Simulation summary

trigonal NaAmPO<sub>4</sub> in P3m1; r2SCAN meta-GGA; m<sub>e</sub>* (DOS) 0.26 m₀; effective density of states for electrons at room temperature 3.4e+18 per cm³; energy difference from the first conduction band to the next with the same spin 1.67 eV; spin splitting between the conduction band edges 0.57 eV; effective mass of a hole (m*<sub>h</sub>) 48 m₀; hole DOS mass m<sub>dh</sub> 27 m₀
triclinic C<sub>16</sub>H<sub>23</sub>NO<sub>8</sub> in P1; r²SCAN+rVV10; m<sub>e</sub>* (DOS) 13 m₀; effective density of states for electrons at room temperature 1.2e+21 per cm³; energy distance from the lowest conduction band to the next 2.63 eV; hole DOS mass m<sub>dh</sub> 21 m₀; hole effective density of states (Nv) at room temperature 2.3e+21 per cm³; energy offset between the first and second valence bands 0.15 eV
trigonal NaAgSiF<sub>6</sub> in P312; r2SCAN meta-GGA; m<sub>e</sub>* (DOS) 0.65 m₀; effective density of states for electrons at room temperature 1.3e+19 per cm³; effective mass of a hole (m*<sub>h</sub>) 22 m₀; hole DOS mass m<sub>dh</sub> 27 m₀; hole effective density of states (Nv) at room temperature 3.4e+21 per cm³; energy offset between the first and second valence bands 0.00 eV
monoclinic Mg<sub>3</sub>IrH<sub>5</sub> in C2; r2SCAN meta-GGA; m<sub>e</sub>* (DOS) 0.99 m₀; effective density of states for electrons at room temperature 2.5e+19 per cm³; energy distance from the lowest conduction band to the next 1.24 eV; effective mass of a hole (m*<sub>h</sub>) 0.32 m₀; hole DOS mass m<sub>dh</sub> 0.54 m₀; hole effective density of states (Nv) at room temperature 9.9e+18 per cm³